YSc2In3N6 in P4/mmm, neutral vacancy on the Sc sublattice (V(Sc)), relative to the pure elements, supercell of 48 atoms by r2SCAN → formation energy 8.94 eV
Hf3Zr3TiN8 in R-3m, neutral Zr-on-Hf antisite, 30-atom cell, from the pure elements by r2SCAN+SOC (remark: doubtful: it includes the strain energy of another functional's geometry) → formation energy 0.04 eV
Sr2CaMoN4 in Pmn21, neutral Sr vacancy, 32-atom cell, from the pure elements by r2SCAN+rVV10 (remark: doubtful: it includes the strain energy of another functional's geometry) → formation energy 6.12 eV
HfZr2TaN4 in P-6m2, neutral Hf-on-Ta antisite, 32-atom cell, from the pure elements by HSE06 (remark: doubtful: it includes the strain energy of another functional's geometry) → formation energy -1.32 eV
Zr2FeSi2 in C2/m, neutral vacancy on the Fe sublattice (V(Fe)), relative to the pure elements, supercell of 30 atoms by HSE06 (remark: doubtful: it includes the strain energy of another functional's geometry) → formation energy 0.67 eV
Ca2Zn3Ga4Sn in P-4m2, neutral C interstitial (C(i)), relative to the pure elements, supercell of 30 atoms by PBEsol → formation energy 2.62 eV
TiWN2 in P3m1, neutral vacancy on the N sublattice (V(N)) (next to 4 W), relative to the pure elements, supercell of 32 atoms by PET-OMat-S (machine-learned potential) → formation energy 0.94 eV
LiPtIn2 in Fm-3m, neutral vacancy on the In sublattice (V(In)), relative to the pure elements, supercell of 32 atoms by PBEsol (remark: doubtful) → formation energy 0.47 eV
InGaSSe in R3m, neutral antisite In on the Se sublattice (In(Se)) (next to 3 In), relative to the pure elements, supercell of 32 atoms by r2SCAN+D3(BJ)-ATM (remark: doubtful: it includes the strain energy of another functional's geometry) → formation energy 2.97 eV
Ge4Si3 in I-4m2, neutral H interstitial (H(i)), Si-rich limit, 28-atom supercell by HSE06 (remark: doubtful: it includes the strain energy of another functional's geometry) → formation energy 1.82 eV
Mg2CdZn5O8 in R3m, neutral O vacancy (site 8 of 8), 48-atom cell, from the pure elements by MACE-MPA-0 (machine-learned potential) → formation energy 2.33 eV
LaPdCd in P31m, neutral vacancy on the Cd sublattice (V(Cd)), relative to the pure elements, supercell of 27 atoms by PET-OMat-S (machine-learned potential) → formation energy 1.43 eV
MgCd7Se6Te2 in C2, neutral Li interstitial (Li(i)), relative to the pure elements, supercell of 32 atoms by r2SCAN-L (remark: doubtful: it includes the strain energy of another functional's geometry) → formation energy -0.05 eV
TaW2MoSi8 in C2/m, neutral antisite Ta on the W sublattice (Ta(W)), relative to the pure elements, supercell of 36 atoms by HSE06 (remark: doubtful: it includes the strain energy of another functional's geometry) → formation energy -0.16 eV
Au7Ag2 in P-31m, neutral Ar interstitial, 27-atom cell, Au-rich by r2SCAN+SOC (remark: doubtful: it includes the strain energy of another functional's geometry) → formation energy 8.42 eV
HfNb11 in C2/m, neutral vacancy on the Nb sublattice (V(Nb)) (site 3 of 5), Nb-rich limit, 36-atom supercell by HSE06 (remark: doubtful: it includes the strain energy of another functional's geometry) → formation energy 2.74 eV
GeSi12C3 in P1, neutral Si vacancy (site 6 of 12), 32-atom cell, from the pure elements by PBEsol (remark: doubtful: it relaxed to a cell whose proportions differ from the given one's by over 8%) → formation energy 1.76 eV
Ba2Ag in P31m, neutral vacancy on the Ag sublattice (V(Ag)) (site 1 of 2), Ba-rich limit, 27-atom supercell by HSE06 (remark: doubtful: it includes the strain energy of another functional's geometry) → formation energy 0.54 eV
Ca2Ir2GaSi in P4mm, neutral O interstitial (O(i)), relative to the pure elements, supercell of 24 atoms by r2SCAN → formation energy -4.89 eV
MnIr3 in Pm-3m, neutral Ir vacancy, 32-atom cell, Ir-rich by r2SCAN → formation energy 2.04 eV
InGa2Al2P5 in Cm, neutral vacancy on the P sublattice (V(P)) (next to 1 Al, 1 Ga and 2 In), relative to the pure elements, supercell of 30 atoms by r2SCAN → formation energy 3.11 eV
Pd3NiGe4 in Pm, neutral vacancy on the Pd sublattice (V(Pd)) (site 2 of 3), relative to the pure elements, supercell of 32 atoms by LDA (remark: doubtful: it includes the strain energy of another functional's geometry) → formation energy 1.76 eV
BaMg2PtSi in I4mm, neutral vacancy on the Mg sublattice (V(Mg)), relative to the pure elements, supercell of 25 atoms by HSE06 (remark: doubtful: it includes the strain energy of another functional's geometry) → formation energy 2.04 eV
MgPb7Se8 in P-1, neutral Cu interstitial (Cu(i)), relative to the pure elements, supercell of 32 atoms by r2SCAN+rVV10 (remark: doubtful: it includes the strain energy of another functional's geometry) → formation energy 1.53 eV
K2CdPbO4 in P2/m, neutral vacancy on the K sublattice (V(K)) (site 2 of 2), relative to the pure elements, supercell of 32 atoms by r2SCAN → formation energy 3.45 eV
Ga6PAs5 in P-4m2, neutral antisite Ga on the As sublattice (Ga(As)) (site 3 of 3), relative to the pure elements, supercell of 24 atoms by PET-MAD-S 1.6 (machine-learned potential) → formation energy 2.09 eV
Ge3BiGaTe6 in Cm, neutral vacancy on the Te sublattice (V(Te)) (site 2 of 6), relative to the pure elements, supercell of 33 atoms by PET-OMat-S (machine-learned potential) (remark: doubtful: it includes the strain energy of another functional's geometry) → formation energy 0.75 eV
In4Ga3Te6Se in P-1, neutral antisite Se on the In sublattice (Se(In)) (next to 1 Se and 5 Te), relative to the pure elements, supercell of 28 atoms by r2SCAN → formation energy 1.07 eV
In8P7Sb in R3m, neutral vacancy on the In sublattice (V(In)) (site 1 of 8), relative to the pure elements, supercell of 48 atoms by r2SCAN+D3(BJ)-ATM → formation energy 4.47 eV
Mg5PdZn2 in Fmmm, neutral Mg vacancy (6-fold site), 32-atom cell, from the pure elements by HSE06 (remark: doubtful: it includes the strain energy of another functional's geometry) → formation energy 0.35 eV
Sn3Sb4 in P-43m, neutral Sn interstitial, 28-atom cell, Sb-rich by rev-vdW-DF2 (remark: doubtful: it includes the strain energy of another functional's geometry) → formation energy 0.59 eV
MgCdS2 in P3m1, neutral vacancy on the Mg sublattice (V(Mg)) (site 2 of 3), relative to the pure elements, supercell of 48 atoms by revTPSS (remark: doubtful: it includes the strain energy of another functional's geometry) → formation energy 5.98 eV